Simulation summary

Formula & Space group & Case & Functional & Remark & Result \\
\hline
LaKF4 & P4/mmm & - & HSE06+BSE & doubtful & median photon energy hν for optical transitions 11.83 eV \\
monoclinic ordered GeSe$_{0.25}$S$_{0.25}$Te$_{0.5}$ & Pm & 1:1 superlattice & rev-vdW-DF2 & - & median photon energy hν for optical transitions 2.383 eV \\
orthorhombic LaGaSe$_2$ & Pmn2$_1$ & - & DFT-HSE06 & - & median photon energy hν for optical transitions 4.419 eV \\
tetragonal RbCuC$_2$ & P4$_2$/mmc & - & DFT-r2SCAN & - & median photon energy hν for optical transitions 4.573 eV \\
tetragonal Be$_8$CoIrAl$_2$ & P-4m2 & 2:2 superlattice & DFT-HSE06 & - & median photon energy hν for optical transitions 3.650 eV \\
MgVIrZn & F-43m & - & SG4 & - & median photon energy hν for optical transitions 1.206 eV \\
monoclinic CuHg$_2$BSe$_2$S$_2$ & C2 & 1:1 superlattice & DFT-HSE06 & - & median photon energy hν for optical transitions 4.326 eV \\
orthorhombic ordered Sn$_{0.5}$Ge$_{0.5}$Se$_2$ & P222$_1$ & 2:2 superlattice & evGW@r²SCAN & - & median photon energy hν for optical transitions 6.101 eV \\
monoclinic Al$_2$SeSBrCl & Pm & 1:1 superlattice & GW (G0W0@HSE06) & - & median photon energy hν for optical transitions 9.697 eV \\
Y2C3N6 & C2/m & - & DFT-r2SCAN & - & median photon energy hν for optical transitions 7.257 eV \\
cubic BAs & F-43m & - & DFT-HSE06 & - & median photon energy hν for optical transitions 6.731 eV; hole effective mass m$_h$* harmonically averaged over directions 0.226 m0 \\
AlGaS2Te & Pmm2 & 2 + 2 superlattice & DSH & - & median photon energy hν for optical transitions 7.149 eV \\
trigonal Mg$_2$ZnAs$_2$ & P3m1 & - & DFT-r2SCAN & - & median photon energy hν for optical transitions 4.047 eV \\
tetragonal ordered Sc$_{0.5}$In$_{0.5}$N & P-42$_1$m & 2:2 superlattice & GW (G0W0@HSE06) & - & median photon energy hν for optical transitions 7.030 eV \\
tetragonal RbAuC$_2$ & P4/mmm & - & TASK & - & median photon energy hν for optical transitions 6.538 eV \\
cubic perovskite KTaO$_3$ & - & - & DFT-HSE06 & doubtful: two programs disagree under PBEsol & median photon energy hν for optical transitions 9.448 eV \\
tetragonal TlAgS & P4/nmm & - & M06-2X & - & median photon energy hν for optical transitions 7.104 eV \\
Zr2HfGeO8 & I-4 & 1 + 1 superlattice & HLE17 & - & median photon energy hν for optical transitions 8.508 eV \\
tetragonal BaTiO$_3$ & P4mm & - & mBEEF & - & median photon energy hν for optical transitions 7.052 eV \\
Pb3SnS2Te2 & Cm & - & DFT-PBEsol & - & median photon energy hν for optical transitions 2.076 eV \\
SnGeO4 & Cmmm & - & DFT-PBEsol & - & median photon energy hν for optical transitions 8.784 eV \\
delafossite CuScO$_2$ & R-3m & - & DFT-HSE06 & - & median photon energy hν for optical transitions 7.752 eV \\
tetragonal Ga$_2$Se$_2$Te & I4$_1$md & - & B3LYP & - & median photon energy hν for optical transitions 6.085 eV \\
monoclinic ordered MgSn$_{0.5}$Ge$_{0.5}$O$_3$ & C2/m & 1:1 superlattice & MS0 & - & median photon energy hν for optical transitions 10.24 eV \\